First-principles data

formula  system  theory  remark  result
SiO₂(101) (α-cristobalite, single SiOH: 4.9 nm⁻²)  N atom (in C6H18N3Si; bonded to 2 C and Si; one of 2 alike) of the adsorbed product of the step O-H* + SiH(NMe2)3 → O-Si(NMe2)3* + H2, θ = 0.61 nm⁻²  HSE06 ΔSCF on r2SCAN+rVV10 geometries  its lab check passed, but had no case like this; the product may have lower forms  N 1s BE (vs. E_vac of the adsorbate-free surface, one-point calibration to experiment) 404.02 eV
clean TiN(100)  surface N atom (bonded to 5 Ti, and to Ru of the adsorbate; 0.1 Å below the adsorbate-free surface's top heavy atom) beside the adsorbed product of the step RuO4 → RuO3* + O*, θ = 0.86 nm⁻²  r2SCAN ΔSCF on r2SCAN+rVV10 geometries  its lab check passed, but had no case like this; may be in another magnetic state; the product may have lower forms  BE(N 1s) relative to the Fermi edge with single-line experimental calibration 396.92 eV; EB(N 1s) − EB(substrate N 1s) -0.30 eV; initial-state term of ΔEB(N 1s) relative to the substrate line 0.16 eV; N 1s final-state shift vs. the substrate line -0.46 eV